Computed values

At the SG4 level, orthorhombic cesium monouranate (Cmmm) (+1% strain applied along the [100] axis) shows an average volume per atom of 26.5 Å^3/atom.